DFT results

1. amorphous InGaZnO_x (In/Ga/Zn molar ratio 1/2/1), O atom (bonded to 2 In and 1 Ga; 3.11 Å from the defect) at an O vacancy with one H 3.3 Å away (charge -1; as H on metal; the missing O was bonded to 2 Ga and 1 Zn; the metals nearest to the vacant site are In at 1.5 Å, Ga at 1.8 Å, Zn at 2.1 Å, In at 3.2 Å and Ga at 3.3 Å): r2SCAN meta-GGA (remark: not checked against measurements; a learned potential made the glass; metals trap two of the electrons, and in HSE06 such forms are almost never as stable as charge +1; without the cell's charged background, about 0.2 eV higher per unit of positive charge; with the core hole its sign may differ) initial-state ΔBE(O 1s) vs. the O mean in the defect-free film -0.40 eV, defect-induced initial-state shift in the O 1s binding energy of the same atom -0.17 eV
2. amorphous In-Ga mixed oxide with a molar In-to-Ga ratio of 2:1, O atom (bonded to 2 In and 1 Ga; 2.71 Å from the defect) at an O vacancy (charge 0; the missing O was bonded to 4 In; nearest metals In at 1.7 Å, In at 1.9 Å, In at 2.3 Å, In at 2.4 Å and Ga at 3.5 Å): r2SCAN meta-GGA (remark: not checked against measurements; a learned potential made the glass; it may ionize in a larger cell; with the core hole its sign may differ) initial-state ΔBE(O 1s) vs. the O mean in the defect-free film -0.37 eV, defect-induced initial-state shift in the O 1s binding energy of the same atom 0.12 eV
3. InGaZnO4 in the amorphous phase, O atom (bonded to 2 In and 2 Zn; 3.70 Å from the defect) at an O vacancy (charge +2; the missing O was bonded to 1 In and 2 Zn; nearest metals Zn at 2.0 Å, In at 2.2 Å, Zn at 2.4 Å, Ga at 2.7 Å and Ga at 2.7 Å): r2SCAN meta-GGA (remark: not checked against measurements; a learned potential made the glass; without the cell's charged background, about 0.2 eV higher per unit of positive charge; with the core hole its sign may differ) initial-state ΔBE(O 1s) vs. the O mean in the defect-free film -0.62 eV, defect-induced initial-state shift in the O 1s binding energy of the same atom -0.33 eV
4. amorphous Ga-Zn mixed oxide with a molar Ga-to-Zn ratio of 2:1, O atom (bonded to 2 Ga and 1 Zn; 1.66 Å from the defect) at an O vacancy with two H 3.4 and 5.8 Å away (charge +2; as one H on metal and a hydroxyl; the missing O was bonded to 2 Ga and 1 Zn; the metals nearest to the vacant site are Ga at 1.7 Å, Ga at 2.0 Å, Zn at 2.2 Å, Ga at 3.3 Å and Zn at 3.4 Å): r2SCAN meta-GGA (remark: not checked against measurements; a learned potential made the glass; includes a lasting rearrangement of the glass; without the cell's charged background, about 0.2 eV higher per unit of positive charge; with the core hole its sign may differ) initial-state ΔBE(O 1s) vs. the O mean in the defect-free film 0.41 eV, defect-induced initial-state shift in the O 1s binding energy of the same atom 0.89 eV
5. amorphous InGaZnO_x (In/Ga/Zn molar ratio 2/3/1), O atom (of a hydroxyl; neighbours Zn at 2.18 Å (which has 6 O), In at 2.20 Å (3 O), In at 2.28 Å (6 O); H at 1.001 Å; 1.0 Å from the defect) at interstitial H (charge -1; as a hydroxyl; nearest metals Zn at 2.2 Å, In at 2.4 Å, In at 2.6 Å, In at 2.8 Å and Ga at 3.3 Å): r2SCAN meta-GGA (remark: not checked against measurements; a learned potential made the glass; metals trap two of the electrons, and in HSE06 such forms are almost never as stable as charge +1; without the cell's charged background, about 0.2 eV higher per unit of positive charge; with the core hole its sign may differ) initial-state ΔBE(O 1s) vs. the O mean in the defect-free film 0.63 eV, defect-induced initial-state shift in the O 1s binding energy of the same atom 0.80 eV
6. amorphous InGaZnO_x (In/Ga/Zn molar ratio 3/2/1), O atom (bonded to 1 In and 2 Ga; 2.49 Å from the defect) at an O vacancy holding two H (charge 0; as two H on metals; the missing O was bonded to 1 In, 1 Ga and 1 Zn; nearest metals Ga at 1.8 Å, Zn at 1.9 Å, In at 2.2 Å, Ga at 3.2 Å and Ga at 3.5 Å): r2SCAN meta-GGA (remark: not checked against measurements; a learned potential made the glass; with the core hole its sign may differ) initial-state ΔBE(O 1s) vs. the O mean in the defect-free film 0.17 eV, defect-induced initial-state shift in the O 1s binding energy of the same atom -0.12 eV
7. amorphous Ga-Zn mixed oxide with a molar Ga-to-Zn ratio of 5:1, O atom (bonded to 3 Ga; 2.76 Å from the defect) at an O vacancy (charge 0; the missing O was bonded to 3 Ga; nearest metals Ga at 1.6 Å, Ga at 1.6 Å, Ga at 2.9 Å, Zn at 3.7 Å and Ga at 3.7 Å): r2SCAN meta-GGA (remark: not checked against measurements; a learned potential made the glass; with the core hole its sign may differ) initial-state ΔBE(O 1s) vs. the O mean in the defect-free film -0.13 eV, defect-induced initial-state shift in the O 1s binding energy of the same atom -0.36 eV
8. amorphous InGaZnO_x (In/Ga/Zn molar ratio 1/4/1), O atom (bonded to 2 In, 1 Ga and 1 Zn; 2.83 Å from the defect) at interstitial H (charge +1; as a hydroxyl; nearest metals Zn at 2.5 Å, Ga at 2.6 Å, In at 2.6 Å, Ga at 2.8 Å and Ga at 2.8 Å): r2SCAN meta-GGA (remark: not checked against measurements; a learned potential made the glass; includes a lasting rearrangement of the glass; without the cell's charged background, about 0.2 eV higher per unit of positive charge; with the core hole its sign may differ) initial-state ΔBE(O 1s) vs. the O mean in the defect-free film -0.40 eV, defect-induced initial-state shift in the O 1s binding energy of the same atom -0.02 eV
9. amorphous In-Ga-Zn oxide (In:Ga:Zn = 1:1:2), O atom (bonded to 1 In, 1 Ga and 1 Zn; 2.82 Å from the defect) at an O vacancy (charge 0; the missing O was bonded to 2 Ga and 1 Zn; nearest metals Zn at 1.5 Å, Ga at 1.8 Å, Ga at 2.1 Å, Zn at 3.1 Å and Zn at 3.3 Å): r2SCAN meta-GGA (remark: not checked against measurements; a learned potential made the glass; includes a lasting rearrangement of the glass; with the core hole its sign may differ) initial-state ΔBE(O 1s) vs. the O mean in the defect-free film -0.03 eV, defect-induced initial-state shift in the O 1s binding energy of the same atom 0.06 eV
10. amorphous Ga-Zn mixed oxide with a molar Ga-to-Zn ratio of 1:1, O atom (neighbours Ga at 1.84 Å (which has 4 O), Zn at 1.87 Å (3 O), Zn at 1.91 Å (4 O); 3.13 Å from the defect) at an O vacancy holding one H (charge +1; as H on metal; the missing O was bonded to 1 Ga and 2 Zn; nearest metals Ga at 1.7 Å, Zn at 2.0 Å, Zn at 2.2 Å, Zn at 2.9 Å and Zn at 3.8 Å): r2SCAN meta-GGA (remark: not checked against measurements; a learned potential made the glass; without the cell's charged background, about 0.2 eV higher per unit of positive charge; with the core hole its sign may differ) initial-state ΔBE(O 1s) vs. the O mean in the defect-free film -0.54 eV, defect-induced initial-state shift in the O 1s binding energy of the same atom 0.41 eV
11. amorphous In-Zn mixed oxide with a molar In-to-Zn ratio of 2:1, O atom (bonded to 2 In and 2 Zn; 3.87 Å from the defect) at interstitial H (charge +1; as a hydroxyl; nearest metals Zn at 2.3 Å, In at 2.6 Å, In at 2.7 Å, In at 2.8 Å and In at 3.0 Å): r2SCAN meta-GGA (remark: not checked against measurements; a learned potential made the glass; without the cell's charged background, about 0.2 eV higher per unit of positive charge; with the core hole its sign may differ) initial-state ΔBE(O 1s) vs. the O mean in the defect-free film 0.21 eV, defect-induced initial-state shift in the O 1s binding energy of the same atom 0.30 eV
12. amorphous In-Zn oxide (In:Zn = 1:1), O atom (bonded to 1 In and 3 Zn; 2.94 Å from the defect) at interstitial H (charge -1; as H on metal; nearest metals Zn at 1.7 Å, In at 1.9 Å, Zn at 2.9 Å, Zn at 3.3 Å and Zn at 3.4 Å): r2SCAN meta-GGA (remark: not checked against measurements; a learned potential made the glass; usually not the lowest form at this charge; includes a lasting rearrangement of the glass; without the cell's charged background, about 0.2 eV higher per unit of positive charge; with the core hole its sign may differ) initial-state ΔBE(O 1s) vs. the O mean in the defect-free film -0.19 eV, defect-induced initial-state shift in the O 1s binding energy of the same atom 0.17 eV